formula, space group, system, theory, density of states N(E) averaged over approximately EF ± 0.2 eV [states/eV per atom]
Mn4AlC2As, "P-6m2, No. 187", no spin, rVV10, 1.078